DFT results

MgZnO2 in Pmc21, Ba on Zn's site, an ordered alloy | r²SCAN with HSE06 band edges + a polaron self-interaction correction (remark: such peaks were too low in GaN) | free-to-bound emission peak (radiative electron capture, initial q = +1) 2.43 eV